DFT results

| crystal | symmetry | method | result |
|---|---|---|---|
| Pb(NH₃)₂Br₂ | #12 | r2SCAN+rVV10 | elastic constant (C46) 0.5 GPa |
| Y₆Ag₂N | #14 | r²SCAN | elastic constant (C46) 0.6 GPa |
| CrV3O10 | P-4m2 | r2SCAN+U+rVV10 | elastic constant (C11) 232 GPa; elastic constant (C12) 74.2 GPa; elastic constant (C13) 38.8 GPa; elastic constant (C33) 54.1 GPa; elastic constant (C44) 28.9 GPa; elastic constant (C66) 52.0 GPa |
| MgInAlS4 | Imma | r²SCAN | elastic constant (C11) 140 GPa; elastic constant (C12) 40.2 GPa; elastic constant (C13) 64.0 GPa; elastic constant (C22) 148 GPa; elastic constant (C23) 66.3 GPa; elastic constant (C33) 121 GPa |
| LaMoO5 | P21/c | r²SCAN | elastic constant (C46) 5.5 GPa |
| Mn₃V₂Si₃O₁₂ | #2 | r2SCAN+U | elastic constant (C11) 242 GPa; elastic constant (C12) 120 GPa; elastic constant (C13) 124 GPa; elastic constant (C22) 243 GPa; elastic constant (C23) 120 GPa; elastic constant (C33) 243 GPa |
| BaYAgSe₂S | #63 | r2SCAN+rVV10 | elastic constant (C44) 27.1 GPa; elastic constant (C55) 30.3 GPa; elastic constant (C66) 38.8 GPa |
| MgZr₂Al₂ | #127 | r²SCAN | elastic constant (C11) 163 GPa; elastic constant (C12) 43.5 GPa; elastic constant (C13) 78.6 GPa; elastic constant (C33) 128 GPa; elastic constant (C44) 104 GPa; elastic constant (C66) 83.3 GPa |
| PtCu₂Au₈ | #12 | r²SCAN | elastic constant (C44) 28.4 GPa; elastic constant (C55) 17.0 GPa; elastic constant (C66) 39.9 GPa; elastic constant (C15) -11.7 GPa; elastic constant (C25) 5.0 GPa; elastic constant (C35) 6.0 GPa |
| YbCuAl₂ | #166 | r²SCAN | elastic constant (C11) 154 GPa; elastic constant (C12) 44.2 GPa; elastic constant (C13) 47.7 GPa; elastic constant (C33) 172 GPa; elastic constant (C44) 59.4 GPa; elastic constant (C14) -3.7 GPa |
| Mn2NbSe6 | C2/m | r2SCAN+rVV10 | elastic constant (C44) 33.7 GPa; elastic constant (C55) 22.8 GPa; elastic constant (C66) 13.5 GPa; elastic constant (C15) 9.9 GPa; elastic constant (C25) -2.8 GPa; elastic constant (C35) 20.9 GPa |
| Y₂MoO₆ | #142 | r²SCAN | elastic constant (C11) 206 GPa; elastic constant (C12) 70.0 GPa; elastic constant (C13) 77.9 GPa; elastic constant (C33) 256 GPa; elastic constant (C44) 26.9 GPa; elastic constant (C66) 42.8 GPa |